First-principles data

Formula, Case, Method, Remark, Difference between the polarities in the two interfaces' mean electron barrier (polarized up minus down) [eV]
a shorted capacitor of wurtzite Al0.67Sc0.33N (0001) between Pt(111) electrodes, "8 cation planes thick, ordered alloy with zigzag chains of the rarer cation, fcc Pt strained to fit the film, abrupt single-domain model, with 1/3 N added for each outermost cation at its top interface", TASK on r2SCAN+rVV10 geometries, not checked against measurements, -0.23